Compound & Symmetry & System & Method & Result & experiment \\
\hline
Pd$_3$SnO$_8$ & P2, no. 3 & - & r2SCAN & density 7.23 g/cc; signed distance to the hull of all other phases (positive above) 47 meV atom⁻¹; atomisation energy per atom 3.95 eV/atom & - \\
BiNbO4 & C2/c & - & r²SCAN+rVV10 & density 7.78 g/cc; signed distance to the hull of all other phases (positive above) 10 meV atom⁻¹; atomisation energy per atom 5.80 eV/atom & BiNbO4 (phase not stated): density 7.297 g/cm³ (from XRD lattice parameters) \\
CuGaTeS & Cc, no. 9 & - & r2SCAN & density 5.38 g/cc; signed distance to the hull of all other phases (positive above) 40 meV atom⁻¹; atomisation energy per atom 3.48 eV/atom & - \\
Pd$_3$S$_4$ & Pm$\bar{3}$n, no. 223 & - & r2SCAN & density 5.31 g/cc; atomisation energy per atom 3.58 eV/atom; D(E$_F$) 0.62 per eV per atom & - \\
Hf$_2$Sb$_3$ & P4/nmm, no. 129 & - & r²SCAN+rVV10 & density 10.15 g/cc; signed distance to the hull of all other phases (positive above) 107 meV atom⁻¹; atomisation energy per atom 4.81 eV/atom; D(E$_F$) 0.32 per eV per atom & - \\
Tb4Ga2O9 & P21/c & - & r2SCAN & density 7.24 g/cc; signed distance to the hull of all other phases (positive above) 32 meV atom⁻¹ & - \\
Tb$_2$ScNi$_6$Al$_9$ & P6/mmm, no. 191 & - & r2SCAN & density 5.74 g/cc; signed distance to the hull of all other phases (positive above) 0 meV atom⁻¹; D(E$_F$) 0.46 per eV per atom & - \\
PbSnW$_2$O$_8$ & P2$_1$, no. 4 & - & r²SCAN+rVV10 & density 7.13 g/cc; signed distance to the hull of all other phases (positive above) 49 meV atom⁻¹; atomisation energy per atom 5.89 eV/atom & - \\
Ba5SrTe2O12 & P-1 & - & r²SCAN+rVV10 & density 6.23 g/cc; signed distance to the hull of all other phases (positive above) 16 meV atom⁻¹; atomisation energy per atom 5.21 eV/atom & - \\
AcN & Fm-3m & - & r2SCAN & density 9.44 g/cc; signed distance to the hull of all other phases (positive above) 5 meV atom⁻¹; atomisation energy per atom 5.44 eV/atom; D(E$_F$) 0.03 per eV per atom & - \\
Mo$_4$RuAl$_6$B$_4$ & Immm, no. 71 & - & r2SCAN & density 6.37 g/cc; signed distance to the hull of all other phases (positive above) 5 meV atom⁻¹; atomisation energy per atom 5.54 eV/atom; D(E$_F$) 0.19 per eV per atom & - \\
Lu$_2$CrTaO$_7$ & P4$_1$22, no. 91 & - & r²SCAN+U & density 8.94 g/cc; signed distance to the hull of all other phases (positive above) 37 meV atom⁻¹ & - \\
Li$_2$AgCu$_3$O$_6$ & C2/m, no. 12 & - & r²SCAN+U & density 5.58 g/cc; signed distance to the hull of all other phases (positive above) 34 meV atom⁻¹ & - \\
ZrMoTe$_2$S$_2$ & P$\bar{3}$m1, no. 164 & - & rev-vdW-DF2 & density 5.88 g/cc; signed distance to the hull of all other phases (positive above) 12 meV atom⁻¹; D(E$_F$) 0.13 per eV per atom & - \\
Ta$_3$V$_6$WGe$_2$ & P3m1, no. 156 & - & PBEsol & density 11.32 g/cc; signed distance to the hull of all other phases (positive above) 54 meV atom⁻¹; D(E$_F$) 1.01 per eV per atom & - \\
CeTaO$_4$ (cerium tantalate) & P2$_1$/c, no. 14 & - & r2SCAN & density 8.21 g/cc; signed distance to the hull of all other phases (positive above) 58 meV atom⁻¹; atomisation energy per atom 7.31 eV/atom & - \\
Te$_7$Se$_2$ & P2/c, no. 13 & - & r2SCAN & density 5.24 g/cc; signed distance to the hull of all other phases (positive above) 38 meV atom⁻¹; atomisation energy per atom 2.30 eV/atom & - \\
Fe$_2$Co & I4/mmm, no. 139 & - & r2SCAN & density 8.20 g/cc; signed distance to the hull of all other phases (positive above) -1 meV atom⁻¹; atomisation energy per atom 4.85 eV/atom; D(E$_F$) 0.31 per eV per atom & - \\
TiTaO$_4$ & Cmm2, no. 35 & - & r2SCAN & density 7.22 g/cc; signed distance to the hull of all other phases (positive above) 19 meV atom⁻¹; atomisation energy per atom 7.13 eV/atom; D(E$_F$) 0.15 per eV per atom & - \\
ZrPtGe & F$\bar{4}$3m, no. 216 & - & r2SCAN & density 10.15 g/cc; signed distance to the hull of all other phases (positive above) -222 meV atom⁻¹; atomisation energy per atom 6.21 eV/atom & - \\
LaRh$_5$ & P6/mmm, no. 191 & NSP calculation & r2SCAN & density 10.48 g/cc; atomisation energy per atom 5.50 eV/atom; D(E$_F$) 1.156 per eV per atom & - \\
Zr$_2$O$_3$S & Pcca, no. 54 & - & r2SCAN & density 5.84 g/cc; atomisation energy per atom 7.04 eV/atom & - \\
CaCoO3 & Pnma & - & r2SCAN & density 4.88 g/cc; signed distance to the hull of all other phases (positive above) 75 meV atom⁻¹ & - \\
GaHf$_2$(CN$_2$)N$_3$ & P$\bar{6}$m2, no. 187 & - & r2SCAN & density 7.80 g/cc; signed distance to the hull of all other phases (positive above) 134 meV atom⁻¹; atomisation energy per atom 6.27 eV/atom & - \\
CdPt$_3$O$_4$ & Pm$\bar{3}$n, no. 223 & - & r2SCAN & density 12.93 g/cc; signed distance to the hull of all other phases (positive above) 129 meV atom⁻¹; atomisation energy per atom 4.29 eV/atom; D(E$_F$) 0.16 per eV per atom & - \\
KNiF$_5$ & P2$_1$2$_1$2$_1$, no. 19 & - & r2SCAN & density 3.47 g/cc; signed distance to the hull of all other phases (positive above) -29 meV atom⁻¹; atomisation energy per atom 3.61 eV/atom & - \\
MgAl$_2$Te$_4$ & I$\bar{4}$, no. 82 & - & r²SCAN+rVV10 & density 4.34 g/cc; signed distance to the hull of all other phases (positive above) -19 meV atom⁻¹; atomisation energy per atom 3.45 eV/atom & - \\
Cr$_3$GeB$_4$ & Pmmm, no. 47 & - & PBEsol & density 6.61 g/cc; signed distance to the hull of all other phases (positive above) 145 meV atom⁻¹; D(E$_F$) 0.53 per eV per atom & - \\
ZnBe$_2$Te$_3$ & I$\bar{4}$m2, no. 119 & - & r2SCAN & density 5.26 g/cc; signed distance to the hull of all other phases (positive above) 18 meV atom⁻¹; atomisation energy per atom 3.13 eV/atom & - \\
Li$_4$Ti$_3$S$_8$ & R$\bar{3}$m, no. 166 & - & r2SCAN & density 2.77 g/cc; signed distance to the hull of all other phases (positive above) 72 meV atom⁻¹; atomisation energy per atom 4.40 eV/atom & - \\
NaAsTe$_2$ & I4$_1$md, no. 109 & - & r2SCAN & density 4.99 g/cc; signed distance to the hull of all other phases (positive above) 66 meV atom⁻¹; atomisation energy per atom 2.51 eV/atom & - \\
CuAuSiTe$_3$ & P2$_1$, no. 4 & - & r2SCAN & density 6.72 g/cc; signed distance to the hull of all other phases (positive above) 67 meV atom⁻¹; atomisation energy per atom 3.19 eV/atom & - \\